DFT results

With r2SCAN on r2SCAN+rVV10 geometries, we obtain for an O atom (in O4Ru; bonded to Ru; one of 2 alike) of reacted RuO4 (turned into CH3O4Ru (with CH3 from the slab, on Si)) on CH3-terminated amorphous SiO2 (4.1 Si-CH3 nm⁻²) (coverage 0.69 per nm²) (remark: one small patch, and a learned potential made the glass; other products may be lower; less sure, as electrons probably drifted into a level that the hole pulls down) a QTAIM charge of O in the presence of the core hole, including the hole's charge of -0.42 e and an adsorbate's uptake of Bader electrons in response to core ionisation (overstates the charge transfer) of 0.26.

Calculations on a surface O atom (bonded to 5 Al; 2.2 Å below the adsorbate-free surface's top heavy atom; one of 2 alike) beside intact adsorbed AlEt3 on bare α-Al2O3(0001) (coverage 0.73 per nm²) with r2SCAN on r2SCAN+rVV10 geometries (remark: at best metastable, as a reacted form is lower) yield an initial-state Bader charge of O (no core hole) of -1.70 e and a QTAIM charge of O in the presence of the core hole, including the hole's charge of -0.99 e.

With r²SCAN, we obtain for an O_i-Zr_Hf pair in baddeleyite-type HfO2 (charge -2) a Bader charge on a single O atom at 1.0 Å from the defect centre of -1.27 e, a Bader charge on a single O atom at 2.0 Å from the defect centre of -1.28 e, a Bader charge on a single O atom at 2.1 Å from the defect centre of -1.28 e, a Bader charge on a single O atom at 2.4 Å from the defect centre of -1.37 e, a Bader charge on a single O atom at 2.6 Å from the defect centre of -1.30 e and a Bader charge on a single Hf atom at 2.6 Å from the defect centre of 2.62 e.

Calculations on N on O's site next to Sn on Ga's site in InGaZnO4 (P2/m) (Ga and Zn ordered in rows, charge 0, on the O site with 2 Ga at 1.88 to 2.15 Å and 2 Zn at 1.97 Å) with r²SCAN yield a Bader charge on a single O atom at 2.2 Å from the defect centre of -1.30 e, a mean Bader charge on 2 O atoms at 2.3 Å from the defect centre of -1.30 e, a Bader charge on a single Ga atom at 2.4 Å from the defect centre of 1.83 e, a mean Bader charge on 2 Zn atoms at 2.4 Å from the defect centre of 1.27 e, a Bader charge on a single O atom at 3.1 Å from the defect centre of -1.30 e and a mean Bader charge on 2 O atoms at 3.4 Å from the defect centre of -1.30 e.